{"compound": "strontianite (SrCO3)", "space_group": "Pnma", "system": "(100) surface, ending in CO3 over 2 Sr", "method": "r2SCAN", "perpendicular relaxation of the outermost carbon atoms away from the slab's central plane [Å]": -0.12}
{"compound": "(010)-oriented orthorhombic FeB4 surface", "system": "terminated by a half-occupied layer of Fe over B", "method": "r2SCAN", "perpendicular relaxation of the outermost iron atoms away from the slab's central plane [Å]": 0.00}
{"compound": "(10-11)-oriented rhombohedral Mg2SeS surface", "space_group": "R-3m, no. 166", "system": "terminated by a half-occupied layer of S over Mg", "method": "r2SCAN", "perpendicular relaxation of the outermost sulfur atoms away from the slab's central plane [Å]": -0.04}
{"compound": "La2MoO6", "space_group": "I41/acd", "system": "(101) surface, ending in O over half a plane of O, La and Mo", "method": "r2SCAN", "perpendicular relaxation of the outermost oxygen atoms away from the slab's central plane [Å]": -0.09}
{"compound": "Mo2Ga2C", "space_group": "P63/mmc", "system": "(0001) surface, ending in Ga over Mo", "method": "r2SCAN", "perpendicular relaxation of the outermost gallium atoms away from the slab's central plane [Å]": 0.03}
{"compound": "(110)-oriented orthorhombic Ge2ON2 surface", "space_group": "Cmc21, no. 36", "system": "terminated by GeN over O", "method": "r2SCAN", "perpendicular relaxation of the outermost germanium atoms away from the slab's central plane [Å]": -0.41, "perpendicular relaxation of the outermost nitrogen atoms away from the slab's central plane [Å]": -0.01}
{"compound": "(11-2)-oriented monoclinic Tm2Al3Si2 surface", "space_group": "C2/m, no. 12", "system": "terminated by Si over Tm2Al3", "method": "r2SCAN", "perpendicular relaxation of the outermost silicon atoms away from the slab's central plane [Å]": 0.08}
{"compound": "(100)-oriented cubic Cd7ZnTe8 surface", "space_group": "F-43m, no. 216", "system": "terminated by a half-occupied layer of Cd over 4 Te", "method": "r²SCAN+rVV10", "perpendicular relaxation of the outermost cadmium atoms away from the slab's central plane [Å]": -1.49}
{"compound": "(111)-oriented monoclinic Ca7NbSi2N9 surface", "space_group": "P21/m, no. 11", "system": "terminated by N over 5 Ca", "method": "r2SCAN", "perpendicular relaxation of the outermost nitrogen atoms away from the slab's central plane [Å]": -0.10}
{"compound": "Tl2TiF6", "space_group": "P-3m1", "system": "(0001) surface, ending in Tl over 3 F", "method": "r2SCAN", "perpendicular relaxation of the outermost thallium atoms away from the slab's central plane [Å]": -0.26}
{"compound": "(100)-oriented orthorhombic Ru5Si3 surface", "space_group": "Pbam, no. 55", "system": "terminated by a half-occupied layer of RuSi over Si", "method": "r2SCAN", "perpendicular relaxation of the outermost silicon atoms away from the slab's central plane [Å]": -0.33, "perpendicular relaxation of the outermost ruthenium atoms away from the slab's central plane [Å]": -0.44}
{"compound": "(001)-oriented orthorhombic Yb2Ge surface", "space_group": "Pnma, no. 62", "system": "terminated by Yb over Ge", "method": "r2SCAN", "perpendicular relaxation of the outermost ytterbium atoms away from the slab's central plane [Å]": 0.17}
{"compound": "BaPd3Cu2", "space_group": "P6/mmm", "system": "(10-10) surface, ending in half a plane of BaPd over Cu", "method": "r2SCAN", "perpendicular relaxation of the outermost barium atoms away from the slab's central plane [Å]": -0.32, "perpendicular relaxation of the outermost palladium atoms away from the slab's central plane [Å]": -0.18}
{"compound": "(111)-oriented thortveitite-type Ni2As2O7 surface", "system": "terminated by O over O and Ni", "method": "r²SCAN+U", "perpendicular relaxation of the outermost oxygen atoms away from the slab's central plane [Å]": -0.09}
{"compound": "(100)-oriented Heusler MgNi2Sb surface", "system": "terminated by a half-occupied layer of MgSb over 2 Ni", "method": "r2SCAN", "perpendicular relaxation of the outermost magnesium atoms away from the slab's central plane [Å]": -0.14, "perpendicular relaxation of the outermost antimony atoms away from the slab's central plane [Å]": 0.06}
{"compound": "(101)-oriented tetragonal Ba2SrIn2O6 surface", "space_group": "I4/mmm, no. 139", "system": "terminated by InO over O", "method": "r2SCAN", "perpendicular relaxation of the outermost indium atoms away from the slab's central plane [Å]": -0.15, "perpendicular relaxation of the outermost oxygen atoms away from the slab's central plane [Å]": 0.01}
{"compound": "(101)-oriented tetragonal SmCuP2 surface", "space_group": "I4/mmm, no. 139", "system": "terminated by a half-occupied layer of P over P and Cu", "method": "r2SCAN", "perpendicular relaxation of the outermost phosphorus atoms away from the slab's central plane [Å]": -0.32}
{"compound": "(110)-oriented monoclinic Al2Si2O7 surface", "space_group": "C2/c, no. 15", "system": "terminated by O (out of SiO) over Si (out of SiO) and O", "method": "r2SCAN", "perpendicular relaxation of the outermost oxygen atoms away from the slab's central plane [Å]": -0.09}
{"compound": "(001)-oriented orthorhombic ZrRhZn surface", "space_group": "Cmcm, no. 63", "system": "terminated by a half-occupied layer of Zn over ZrRh", "method": "r2SCAN", "perpendicular relaxation of the outermost zinc atoms away from the slab's central plane [Å]": -0.15}
{"compound": "(010)-oriented orthorhombic LaRu2RhB2 surface", "space_group": "Cmmm, no. 65", "system": "terminated by a half-occupied layer of LaRh over B", "method": "r2SCAN", "perpendicular relaxation of the outermost lanthanum atoms away from the slab's central plane [Å]": -0.39, "perpendicular relaxation of the outermost rhodium atoms away from the slab's central plane [Å]": -0.20}
{"compound": "(10-10)-oriented hexagonal Zr5AlSn3 surface", "space_group": "P63/mcm, no. 193", "system": "terminated by Sn over Zr", "method": "r2SCAN", "perpendicular relaxation of the outermost tin atoms away from the slab's central plane [Å]": 0.01}
{"compound": "(011)-oriented orthorhombic W3Mo surface", "space_group": "Immm, no. 71", "system": "terminated by a half-occupied layer of Mo over W", "method": "r2SCAN", "perpendicular relaxation of the outermost molybdenum atoms away from the slab's central plane [Å]": -0.22}
{"compound": "(01-15)-oriented 3R-CuCrO2 surface", "system": "terminated by a half-occupied layer of Cu over CrO2", "method": "r²SCAN+U", "perpendicular relaxation of the outermost copper atoms away from the slab's central plane [Å]": -0.67}
{"compound": "(100)-oriented tetragonal SrCrF4 surface", "space_group": "I4/mcm, no. 140", "system": "terminated by 2 F over SrCr", "method": "r²SCAN+U", "perpendicular relaxation of the outermost fluorine atoms away from the slab's central plane [Å]": -0.11}